Computed values

We ran PET-OMAD-S (machine-learned potential) on Al₃Ga₄N₄As₃ in R3m and found that its lowest zone-center optical phonon frequency (negative if imaginary) is 35.14 cm^-1.